Simulation summary

We ran MACE-MPA-0+D3(BJ) (machine-learned potential) on Rb3ClBr2 (P-3m1, no. 164) and found that its lowest optical-branch frequency at the BZ center (negative for an imaginary mode) is 48.41 1/cm.

When PbTiGeO5 (C2/c) (at 16 GPa) is calculated with r2SCAN0, the onset of the high-absorption region (α ≥ 10/μm) is 4.576 eV, the reflectivity at 589 nm is 14.00 %, the optical constant n at 589 nm is 2.196, the extinction coefficient κ (λ = 589 nm) is 0.000, the optical constant n at 193 nm is 2.742 and the extinction coefficient κ (λ = 193 nm) is 0.770.

We ran PBEsol+DMFT on Hf3Mn2Pd (P4/mmm, no. 123) (+2% isotropic strain within the (110) plane) and found that its maximum PM-phase persistent d-shell moment is 0.313 Bohr magnetons, its maximum short-time (τ = 0) d-shell moment is 1.824 Bohr magnetons and its quasiparticle mass enhancement factor m*/m_b is 1.285.

When K2ScTlCl6 (R3, no. 146) (20% unlike-species pairs, R3 ordering) is calculated with hybrid DFT (HSE06), the V/N is 32.2 Å3/atom.

When Ag3SO4F (P-43m) (-2.4% biaxial strain in the (001) plane) is calculated with SevenNet-0 (machine-learned potential), the strain energy is 0.511 meV/atom and the half-trace of the in-plane stress tensor (compression negative) is -0.347 GPa.

When WTaCo8Al2 (P3m1, no. 156) is calculated with WC, the magnetization M is 0.16 μ_B/atom.

When PuIn2 (Cmmm, no. 65) (+0.75% isotropic strain within the (100) plane) is calculated with HSEsol (remark: not the ground state), the near-Fermi-level density of states (DOS, window half-width ≈ 0.4 eV) is 0.430 states/eV per atom.

When In8Bi2AsP3 (Pm, no. 6) is calculated with PET-MAD-S 1.6 (machine-learned potential), the formation enthalpy is -0.08 eV per atom.

When Mn2Ru3Pt2Ni3 (P4/mmm, no. 123) is calculated with PET-OMat-S (machine-learned potential), the compression modulus is 215 GPa.

When Bi4Ge3O12 (I4/mmm, no. 139) is calculated with r2SCAN+D3(BJ), the onset of the high-absorption region (α ≥ 10/μm) is 4.093 eV, the reflectivity at 589 nm is 18.53 %, the optical constant n at 589 nm is 2.511, the extinction coefficient κ (λ = 589 nm) is 0.000, the optical constant n at 193 nm is 2.431 and the extinction coefficient κ (λ = 193 nm) is 1.623. Measurements on Bi4Ge3O12 (eulytine, I-43d) find a refractive index of 2.07 (single crystal, 298 K).

We ran DFT (LDA) on Cs2AlGaC4O12 (P-1, no. 2) (-2% uniaxial strain parallel to [100]) and found that its theoretical VBM–CBM gap is 4.06 eV.

When SrCa3Co2Ag2N2 (Fmmm, no. 69) is calculated with hybrid DFT (HSE06), the formation enthalpy is -0.26 eV per atom.

When MnCr2SnSe6 (R3) is calculated with MACE-MPA-0 (machine-learned potential), the compression modulus is 56 GPa.

When CaMn2O3 (Cmmm, no. 65) (at the lattice parameters of CaCu2O3) is calculated with DFT-PBEsol, the magnetization M is 1.10 μ_B/atom.

When InAl5As5Sb (Cm, no. 8) (ε = +1.6% along [010], all other strain components zero) is calculated with hybrid DFT (HSE06), the theoretical minimum direct band gap is 1.700 eV, the strain energy is 2.420 meV/atom and the tension-positive uniaxial stress is 1.972 GPa.

We ran DFT-PBEsol on SrRu2S6 (P-31m) and found that its elastic stiffness c44 is 64.60 GPa, its VRH Poisson's ratio is 0.282, its longitudinal sound velocity v_l (polycrystalline) is 5.915 km/s, its transverse elastic wave velocity in the polycrystal is 3.260 km/s and its θ_D from the mean sound velocity is 409.1 K.